| Formula | Symmetry | Method | Remark | Excess enthalpy over a mechanical mixture of Pca21 GeO and Pca21 SnO [meV per atom] |
|---|---|---|---|---|
| SnGeO2 | Pc, #7 | HSE | doubtful: it includes the strain energy of another functional's geometry | -10.95 |